Computed values

When Co3Ni2Ir2 (space group C2/m) is calculated with r²SCAN, the mean Bader effective charge QB of Co is 0.34 e, the mean Bader effective charge QB of Ni is 0.13 e and the mean Bader effective charge QB of Ir is -0.64 e.
When HfNBr (space group Pmmn) is calculated with r²SCAN+rVV10, the mean Bader effective charge QB of Hf is 2.41 e, the mean Bader effective charge QB of N is -1.76 e and the mean Bader effective charge QB of Br is -0.66 e.